Calculated properties

single nitrogen adatom on a bare MgO(100) surface
functional: rev-vdW-DF2
remark: not checked against measurements
adsorption energy relative to the free atom (negative = bound): -1.189 eV

single Ru atom adsorbed on a pseudomorphic Rh bilayer on Cu(111)
functional: r²SCAN+rVV10
remark: this method missed its lab check on metal adatoms; a lower site may have been missed; the adatom is metastable, as it's lower once it enters or rearranges the surface; the adatom is partly embedded, or the surface buckles under it; probably depends on the cell's size; functionals disagree on its spin; the slab's magnetism may be an artefact; the added element's arrangement is assumed
adsorption energy relative to the free atom (negative = bound): -5.906 eV

a single Ti adatom on bare TiN(111), ending in Ti
functional: RPBE
remark: the same calculation in r2SCAN+rVV10 missed its lab check on metal adatoms; the program warned about an electronic state; the slab's magnetism may be an artefact
adsorption energy relative to the free atom (negative = bound): -4.193 eV

single germanium adatom on 4H-SiC(0001) bearing one H on each top Si atom
functional: r²SCAN+rVV10
remark: not checked against measurements; the adatom is metastable, as it's lower once it enters or rearranges the surface; it has partly or wholly broken a bond of the surface
adsorption energy relative to the free atom (negative = bound): -1.540 eV

a single S adatom on Ir(111)
functional: r²SCAN+rVV10
remark: not checked against measurements
adsorption energy relative to the free atom (negative = bound): -5.569 eV

titanium adatom on aluminum (110)
functional: r²SCAN+rVV10
remark: this method missed its lab check on metal adatoms; the adatom is metastable, as it's lower once it enters or rearranges the surface
adsorption energy relative to the free atom (negative = bound): -4.088 eV

single Ag atom adsorbed on Au(111) at a biaxial strain of −3%
functional: r²SCAN+rVV10
remark: this method missed its lab check on metal adatoms
adsorption energy relative to the free atom (negative = bound): -2.527 eV

zirconium adatom on rhodium (100)
functional: RPBE
remark: the same calculation in r2SCAN+rVV10 missed its lab check on metal adatoms
adsorption energy relative to the free atom (negative = bound): -7.357 eV

single Si adatom on α-quartz SiO2(0001) with 9.7 geminal silanols per nm²
functional: rev-vdW-DF2
remark: not checked against measurements; the adatom is only metastable, as it can react with the surface
adsorption energy relative to the free atom (negative = bound): -0.846 eV

single carbon adatom on a bare RuO$_{2}$(110) surface
functional: rev-vdW-DF2
remark: not checked against measurements; the adatom is metastable, as it's lower once it enters or rearranges the surface
adsorption energy relative to the free atom (negative = bound): -6.011 eV

isolated W adatom on Ag(111) under 1.5% biaxial tensile strain
functional: r²SCAN+rVV10
remark: this method missed its lab check on metal adatoms
adsorption energy relative to the free atom (negative = bound): -2.382 eV

osmium adatom on nickel (100)
functional: r²SCAN+rVV10
remark: this method missed its lab check on metal adatoms
adsorption energy relative to the free atom (negative = bound): -6.203 eV

Mg adatom on clean wz-ZnO(10-10), single-adatom limit
functional: DFT (PBEsol)
remark: the same calculation in r2SCAN+rVV10 missed its lab check on metal adatoms; the adatom is metastable, as it's lower once it enters or rearranges the surface
adsorption energy relative to the free atom (negative = bound): -1.976 eV

zirconium adatom on ruthenium (10-10)
functional: r²SCAN+rVV10
remark: this method missed its lab check on metal adatoms; the slab's magnetism may be an artefact
adsorption energy relative to the free atom (negative = bound): -7.400 eV

Pt/ML-WSe$_{2}$ (single adatom) at 3% biaxial tension
functional: HSE06+D3(BJ)//r²SCAN+rVV10
remark: the same calculation in r2SCAN+rVV10 missed its lab check on metal adatoms
adsorption energy relative to the free atom (negative = bound): -2.930 eV

a single Pt adatom on Pt(111) under 3% of biaxial tension
functional: DFT (PBEsol)
remark: the same calculation in r2SCAN+rVV10 missed its lab check on metal adatoms
adsorption energy relative to the free atom (negative = bound): -5.397 eV

a single Zn adatom on Re(0001)
functional: DFT (PBEsol)
remark: the same calculation in r2SCAN+rVV10 missed its lab check on metal adatoms
adsorption energy relative to the free atom (negative = bound): -1.890 eV

single Ru atom adsorbed on a pseudomorphic Cu bilayer on W(110)
functional: DFT (PBEsol)
remark: the same calculation in r2SCAN+rVV10 missed its lab check on metal adatoms; the adatom is metastable, as it's lower once it enters or rearranges the surface; the adatom is partly embedded, or the surface buckles under it; functionals disagree on its spin; the added element's arrangement is assumed
adsorption energy relative to the free atom (negative = bound): -5.934 eV

single Pb atom on pristine α-Al$_{2}$O$_{3}$(0001)
functional: rev-vdW-DF2
remark: the same calculation in r2SCAN+rVV10 missed its lab check on metal adatoms
adsorption energy relative to the free atom (negative = bound): -1.805 eV

boron adatom on molybdenum (100)
functional: RPBE
remark: not checked against measurements
adsorption energy relative to the free atom (negative = bound): -7.173 eV

N on 1L 1T-HfS$_{2}$ (one adsorbed atom)
functional: r²SCAN+rVV10
remark: not checked against measurements; the adatom is metastable, as it's lower once it enters or rearranges the surface
adsorption energy relative to the free atom (negative = bound): -1.640 eV

a single Os adatom on Si(111), with one Cl on each top Si atom
functional: rev-vdW-DF2
remark: the same calculation in r2SCAN+rVV10 missed its lab check on metal adatoms; the adatom is metastable, as it's lower once it enters or rearranges the surface; it lies within the top layers, so is no ordinary adatom
adsorption energy relative to the free atom (negative = bound): -5.329 eV

single Al atom adsorbed on Ta(110) at a biaxial strain of −3%
functional: r²SCAN+rVV10
remark: this method missed its lab check on metal adatoms
adsorption energy relative to the free atom (negative = bound): -3.986 eV

Na on 1L 1T-PtS$_{2}$ (one adsorbed atom)
functional: DFT (PBEsol)
remark: the same calculation in r2SCAN+rVV10 missed its lab check on metal adatoms
adsorption energy relative to the free atom (negative = bound): -1.798 eV